First-principles data

orthorhombic MoAu5 (Cmmm) / r²SCAN (remark: not the ground state) / calculated density 16.98 g/cm³ / unit cell dimension a 4.289 Å / avg. NN distance at the Au site (12 neighbors) 2.925 Å
rhombohedral Zn4Be3S6Se (R3m) / r²SCAN / calculated density 3.735 g/cm³ / mean nearest-neighbour distance 2.217 Å / unit cell dimension a 3.687 Å / unit cell dimension c 63.45 Å / avg. NN distance at the Zn site (4 neighbors) 2.302 Å
Ga4Al3As7 (C2), C2 order with 48% unlike pairs / PBEsol / calculated density 4.559 g/cm³ / mean nearest-neighbour distance 2.461 Å / unit cell dimension a 12.72 Å / length of lattice vector b 5.689 Å / unit cell dimension c 8.991 Å / β angle of the conventional unit cell 98.12 °
rhombohedral Zr2WHf2C5 (R-3m) / r²SCAN / calculated density 10.67 g/cm³ / mean nearest-neighbour distance 2.283 Å / unit cell dimension a 3.254 Å / unit cell dimension c 79.79 Å / avg. NN distance at the Hf site (6 neighbors) 2.309 Å